## monoclinic Zn2AsBr (P2)
PET-MAD-S 1.6+D3(BJ) (machine-learned potential) results
lowest zone-center optical phonon frequency (negative if imaginary): -33.17 cm^-1

## delta′-NbN (P63/mmc), -1% uniaxial strain along [0001]
optB88-vdW results
lowest zone-center optical phonon frequency (negative if imaginary): 170.5 cm^-1

## tetragonal TiWAgCu (P4mm)
PET-OMat-S (machine-learned potential) results
lowest zone-center optical phonon frequency (negative if imaginary): 110.3 cm^-1

## zinc-blende ZnO, +3% uniaxial strain along [111]
DFT-PBEsol results
lowest zone-center optical phonon frequency (negative if imaginary): 374.6 cm^-1

## trigonal titanium dioxide (P3221), on the lattice of SnO2
DFT-PBEsol results
lowest zone-center optical phonon frequency (negative if imaginary): 96.21 cm^-1
relative permittivity ε_r (electronic contribution, averaged over directions): 3.983
polarization-averaged long-wavelength refractive index: 1.996
birefringence Δn (n_e − n_o): 0.140
observed: unstrained TiO2 (phase not stated): refractive index = 2.71; unstrained TiO2 (rutile, P42/mnm): electronic permittivity = 7.3 (square of refractive index), size of the birefringence = 0.287 (visible)

## BaTiO2S (Pm)
SevenNet-0 (machine-learned potential) results
lowest zone-center optical phonon frequency (negative if imaginary): 59.17 cm^-1

## monoclinic Ge3Si3N8 (C2)
PET-OMAD-S (machine-learned potential) results
lowest zone-center optical phonon frequency (negative if imaginary): 176.8 cm^-1

## In2TeSe (R3m)
PET-OMAD-S+D3(BJ) (machine-learned potential) results
lowest zone-center optical phonon frequency (negative if imaginary): 30.61 cm^-1